First-principles data

Formula, Case, Theory, Remark, Result
"trimethylsilylated α-cristobalite SiO2(101) (2.4 OSiMe3/nm², 2.4 OH/nm²)", "surface Si atom (bonded to O and 2 C, and to O of the adsorbate; 1.2 Å below the adsorbate-free surface's top heavy atom) beside reacted trifluoroacetylacetone (enol) (turned into C6H8F3O2 (with CH3 from the slab, on Si)), θ = 0.61 nm⁻²", r2SCAN on r2SCAN+rVV10 geometries, one of several forms of this termination; other products may be lower, "Bader effective charge of silicon in the ground state 3.00 e; Si Bader charge (core-hole state, incl. hole charge) 2.58 e"
bare Cu2O(111), "Si atom (in Cl2HSi; bonded to H and 2 Cl, and to O of the surface) of reacted SiHCl3 (split into Cl2HSi (on Cu and O) and Cl (on Cu)), coverage 0.81 per nm²", r2SCAN on r2SCAN+rVV10 geometries, "another termination may be more stable; the surface is metastable, as it has a lower form; includes a rearrangement of the slab; other products may be lower; less sure, as electrons probably drifted into a level that the hole pulls down", "Si Bader charge (core-hole state, incl. hole charge) 2.33 e; gain in QTAIM electron population of the adsorbate due to the core hole (exaggerates the charge transfer) 0.45"